Computed values

## CuPt-ordered Ga2PAs (R3m, No. 160), (11-20) slab, 6.0 Å thick layer
PBE+D3(BJ) results
ionization potential: 5.22 eV

## rhombohedral InAlPAs (R3m, No. 160), (11-20) slab, 8.1 Å thick layer
DFT-HSE06 results
ionization potential: 5.77 eV